Computed values

[HSE06 on r2SCAN+rVV10 geometries] non-polar orthorhombic (Pbcn) HfO2 with Ce on 12.5% of the cation sites, with the dopants clustered on neighbouring sites, stress-free, Hf28Ce4O64 cell (remark: not checked against measurements): calculated band-gap energy (counting any defect levels) = 4.03 eV
[a collision-limit estimate on CCSD(T)//PBE0-D3(BJ) with Lindemann falloff] gas-phase reaction Al(CH3)Br2 → Al(CH3)Br + Br (remark: not checked against measurements): log10 of the upper-bound first-order rate constant (s⁻¹) at 300 °C under 100 Pa of N2 = -21.6
[PBEsol on r2SCAN geometries] WN (Pm-3m), titanium interstitial migration (remark: not checked against measurements; a lower path may be missing): barrier to long-range 3D migration = 6.40 eV, solution energy at the highest saddle point, relative to bulk Ti = 3.58 eV
[r2SCAN-D4//ωB97X-D3(BJ)] splitting of a free CrOCl2 molecule into neutral CrCl2 and O fragments (remark: not checked against measurements): energy required to break the bond at T = 0 K = 5.25 eV
[LDA] charge-compensated Mg-doped tetragonal Hf0.5Zr0.5O2 (P42/nmc) with Mg on 6.25% of cation sites and vacancies on 3.12% of O sites, clamped to the polar phase's (001) plane at -2% biaxial strain, in its own lowest orientation, one quasi-random Hf15Zr15Mg2O62 cell (remark: the same calculation in r2SCAN+rVV10 missed its lab check): ε_r^S (static, mean) = 36.7, out-of-plane static dielectric constant at fixed strain, with the fourfold axis along the film normal = 21.4, minimum principal value of the static relative permittivity tensor at fixed strain = 21.2, intermediate principal value of the clamped static dielectric tensor = 39.6, largest principal static dielectric constant at fixed strain = 49.3
[r2SCAN+rVV10] Nb single atom + 2 V_S2 (adjacent columns) in free-standing 1H-MoS2 monolayer, where it lands, in a periodic sheet of 77 atoms: HOMO energy relative to the vacuum level on the atom's side = -5.31 eV, absolute LUMO level on the vacuum scale, atom side = -4.89 eV
[r2SCAN] non-crystalline In-Zn oxide of metal composition In:Zn = 2:1, In atom (neighbours O at 2.13, 2.17, 2.17, 2.21, 2.21 and 2.24 Å; nearest metal Zn at 3.13 Å; 4.57 Å from the defect) at interstitial H (charge 0; as H on metal; nearest metals Zn at 1.7 Å, In at 2.3 Å, Zn at 2.4 Å, Zn at 2.6 Å and In at 3.2 Å) (remark: a learned potential made the glass; the structure isn't a minimum in HSE06; this method's Ga and In couplings were 30 to 70% too small in two measured radicals; the isotropic part lacks core polarization; this form is never the stable one in HSE06): isotropic hyperfine interaction with the indium-115 nucleus = -35.2 MHz, smallest-magnitude principal value of the ¹¹⁵In hyperfine tensor = -27.6 MHz, intermediate-magnitude principal value of the ¹¹⁵In hyperfine tensor = -38.5 MHz, largest-magnitude principal value of the ¹¹⁵In hyperfine tensor = -39.4 MHz
[ωB97M-V//ωB97X-D3(BJ)] gas-phase dissociative electron attachment e⁻ + Ag(dmae) → Ag + dmae⁻, dmae: 2-dimethylaminoethoxo (remark: not checked against measurements): thermochemical threshold E_th(0 K) = 0.54 eV
[rev-vdW-DF2] substitutional Nb at the Ni site 0.7 Å below the Si-terminated NiSi2(111) surface (remark: this method missed its lab check on pure metals; reference state: a whole plane shifted sideways, so it may depend on the slab's size): segregation energy relative to the equivalent site 3.8 Å below the surface (negative if this site is favored) = -0.95 eV
[PBEsol] Ni2Al3 (P-3m1), antisite mixing between the sublattices, long-range order parameter 0.75, where 1 is ordered and 0 random: typical spacing from one nickel atom to the closest other nickel atom = 2.57 angstrom, typical nearest-neighbor distance from Ni to Al = 2.37 angstrom, typical spacing from one aluminum atom to the closest other aluminum atom = 2.65 angstrom
[binary-encounter-Bethe (BEB) theory on Hartree-Fock orbitals with an ωB97M-V threshold] gaseous HNsBu2, name: di-sec-butylamine (remark: not checked against measurements): Maxwellian electron-impact ionization rate coefficient at T_e = 2 eV = 4.7e-16 m³/s, Maxwellian electron-impact ionization rate coefficient at T_e = 3 eV = 3.8e-15 m³/s, Maxwellian electron-impact ionization rate coefficient at T_e = 5 eV = 2.6e-14 m³/s, Maxwellian electron-impact ionization rate coefficient at T_e = 10 eV = 1.5e-13 m³/s
[r2SCAN] amorphous In-Ga-Zn-O (In:Ga:Zn = 1:1:2), In atom (neighbours O at 2.07, 2.09, 2.10 and 2.18 Å; nearest metal Zn at 3.00 Å; 2.02 Å from the defect) at an O vacancy (charge +1; the missing O was bonded to 1 In, 1 Ga and 1 Zn; nearest metals Ga at 1.6 Å, In at 2.0 Å, Zn at 2.4 Å, Zn at 3.2 Å and Zn at 3.3 Å) (remark: a learned potential made the glass; this form is never the stable one in HSE06): integrated s spin density within the atom's PAW sphere = 0.022 electrons, p component of the local spin magnetization in the PAW sphere = 0.021 electrons, n_d↑ − n_d↓ in the atom's PAW sphere = 0.012 electrons
[PBE0-D3(BJ)/SMD//B3LYP-D4] the aqueous cleavage of the Ga-P bond of Ga(OH)2(H2O)-PH2 (a cluster model of GaP) by OH⁻, 4 further explicit waters, etchant at 1 mol/L, hydrolysis (remark: this method missed its lab check; in ωB97M-V/SMD it lies below a neighboring minimum, so is no barrier from that side; includes the metal's uptake of water; the metal may hold too few waters): G(TS2) − G(separated reactants) for H transfer at 25 °C = 11.6 kJ/mol
[ωB97X-D3(BJ)] gaseous guan⁻, singlet, anion of: the neutral radical of the N,N'-diisopropyl-2-dimethylamidoguanidinato ligand: lowest net Hirshfeld charge on any CH3 fragment = -0.07 e, maximum Hirshfeld partial charge among the CH3 groups = 0.03 e, lowest net Hirshfeld charge on any CH fragment = -0.03 e, maximum Hirshfeld partial charge among the CH groups = -0.02 e, least positive nitrogen partial atomic charge (Hirshfeld) = -0.32 e, most positive stockholder (Hirshfeld) charge of any N atom = -0.17 e
[rev-vdW-DF2//r2SCAN+rVV10] clean (10-10)-oriented GaN surface, neutral In atom on Ga's site, 1.32 nm² cell (remark: r2SCAN+rVV10 missed its lab check): E_seg (layer 6 → top layer), negative if favorable = -0.31 eV, E_seg(6→2), negative = favourable = 0.02 eV, segregation energy, 6th atomic layer → 3rd atomic layer (negative = favourable) = -0.13 eV, segregation energy to the 4th atomic layer from the 6th (negative = energetically favored) = -0.01 eV
[ωB97M(2)//PBE0-D3(BJ)] gas-phase reaction WF2(OH)4 → WF2(OH)3 + OH (remark: not checked against measurements): bond dissociation enthalpy (BDE) at 298 K = 355.2 kJ/mol
[r2SCAN] SiO2, struck Si lattice atom, α-quartz structure, bonded to 4 O, 180-atom cell at 0 K, kicked about 3° off the line of one of its bonds, towards that neighbour, 3° from pointing at a bonded neighbour, 109° from the c axis, on a line that passes 0.1 Å from the O atom 1.6 Å ahead, one trajectory after a recoil of 29.7 eV (remark: not checked against measurements): stored defect energy after relaxation = 9.00 eV
[PBE0-D3(BJ)//ωB97X-D3(BJ)] gas-phase N2⁺ formation via e⁻ + Mo(CO)5(N2) → Mo(CO)5 + N2⁺ + 2e⁻ (remark: not checked against measurements): thermochemical threshold E_th(0 K) = 16.60 eV
[DD-r2SCAN] MgO, boron–boron complex (B_Mg–B_Mg), in its lowest form at each charge (remark: the supercell may bias an open shell's anisotropy; not checked against measurements): lowest (most negative or least positive) strain derivative of the formation energy among defect orientations, (001) biaxial tension, charge state -1, Fermi level at the valence band maximum = -278 meV/%, (dE_f/dε_∥)_max over orientations, (001) biaxial strain, tension positive, q = -1, E_F = E_VBM = 54 meV/%, dE_f/dε for uniaxial stress ∥ [110] (ε > 0 in tension, q = -1, E_F = E_VBM, min. over orientations) = -132 meV/%, strain coefficient of the formation energy (tension positive) for uniaxial loading along [110] with free lateral relaxation, most positive over orientations, charge -1, Fermi level at E_V = 121 meV/%
[CCSD(T)//ωB97X-D3(BJ)] SiCl(CH3)3 + AlCl3 → SiCl2(CH3)2 + Al(CH3)Cl2 (gas-phase ligand exchange) (remark: not checked against measurements): enthalpy of reaction at 298 K = 42.7 kJ/mol
[PBE0-D3(BJ)//ωB97X-D3(BJ)] gas-phase electron-impact dissociative ionization Si(O)H2 + e⁻ → Si(O)H⁺ (rearranged) + H + 2e⁻ (remark: not checked against measurements): thermochemical threshold E_th(0 K) = 9.72 eV
[r2SCAN ΔSCF on r2SCAN+rVV10 geometries] clean (111) surface of rhodium, C atom (bonded to H, 2 C and Ru; C-C 1.41 to 1.43 Å, C-Ru 2.28 Å; one of 3 alike) of intact adsorbed Ru(EtCp)2, coverage 1.01 per nm² (remark: its lab check passed, but had no case like this; partly dissociated, with a bond stretched by over 18%): BE(C 1s) relative to the Fermi edge with single-line experimental calibration = 284.63 eV
[HSE06] HfZrO4 (Pc), vacancy of O next to a vacancy of O, polar orthorhombic phase, Hf and Zr in alternate (001) planes, charge +1, spin 1/2, on the O site with 1 Hf and 2 Zr at a mean 2.11 Å and the O site with 2 Hf and 2 Zr at a mean 2.19 Å, about C1 symmetry, nucleus: O with 2 Zr at 2.11 to 2.24 Å and 2 Hf at 2.20 to 2.24 Å, 4.54 Å from the atom with the most spin: smallest-magnitude principal value of the ¹⁷O hyperfine tensor = -4.82 MHz, intermediate-magnitude principal value of the ¹⁷O hyperfine tensor = -5.19 MHz, largest-magnitude principal value of the ¹⁷O hyperfine tensor = -16.4 MHz, A_iso^core(¹⁷O) = 2.55 MHz
[PBEsol on r2SCAN geometries] an extra Cu atom in amorphous TiSi2O6, charge +1, Fermi level at mid-gap, mean over cells' lowest sites (remark: not checked against measurements; a learned potential made the glass): solution energy relative to bulk Cu = 0.49 eV, solution energy relative to a free copper atom = -3.59 eV